{"formula": "C9H3Cl2NO2S", "sg": "C2/c", "case": "at 3 GPa", "xc": "rVV10", "calculated band-gap energy [eV]": 2.5}
{"formula": "YI3O9", "sg": "P21/c", "xc": "DFT (PBEsol)", "calculated band-gap energy [eV]": 3.1}
{"formula": "titanium aluminum nitride (TiAl3N4)", "sg": "Pm-3m, No. 221", "case": "with the lattice vectors of Al3InN4", "xc": "HSEsol", "calculated band-gap energy [eV]": 0.0}
{"formula": "C12H8O4S4", "sg": "C2221, No. 20", "case": "+2.4% biaxial (001) strain at constant perpendicular cell length", "xc": "sX-LDA", "calculated band-gap energy [eV]": 2.0}
{"formula": "intermetallic HfNi2Al5", "sg": "I4/mmm, No. 139", "case": "-4.5% biaxial (001) strain at constant perpendicular cell length", "xc": "r2SCAN+rVV10", "calculated band-gap energy [eV]": 0.0}
{"formula": "manganese(II) oxide", "sg": "R-3m, No. 166", "xc": "HSE06 hybrid DFT", "calculated band-gap energy [eV]": 3.1, "expt.": "MnO (Fm-3m): band gap 3.6 eV (298 K)"}
{"formula": "Ir5Ni", "sg": "Cmmm", "case": "on the lattice of Co5Ni", "xc": "HSEsol", "calculated band-gap energy [eV]": 0.0}
{"formula": "Cs2LiCrBr6", "sg": "P-3m1", "case": "spins up-up-down", "xc": "DFT (PBEsol)", "calculated band-gap energy [eV]": 1.5}
{"formula": "AgRhGeS4", "sg": "Imma", "xc": "LC-ωPBE", "calculated band-gap energy [eV]": 5.9}
{"formula": "Co5Ni3Cu2", "sg": "Amm2", "xc": "HISS", "calculated band-gap energy [eV]": 0.0}
{"formula": "indium gallium aluminum nitride (In6GaAlN8)", "sg": "P3m1, No. 156", "case": "biaxially strained by +2.4% in the (0001) plane", "xc": "rSCAN", "calculated band-gap energy [eV]": 0.6}
{"formula": "C3H5NS2", "sg": "P-1, No. 2", "xc": "DD-RSH-CAM", "calculated band-gap energy [eV]": 5.4}